DFT results

Formula, Space group, Theory, Rigidity modulus [GPa], Elastic modulus [GPa], Universal anisotropy index A^U
Co5Pt, P4/mmm, r²SCAN, 94.8, 248, 2.1
Mg3ZrPt4, P4/mmm, r²SCAN, 56.5, 149, 1.4
Ba2Au3Sn4Bi, P-4m2, r²SCAN, 14.5, 40.2, 0.26
V-Mo-Rh compound V₁₄MoRh, No. 123, r²SCAN, 51.2, 141, 0.99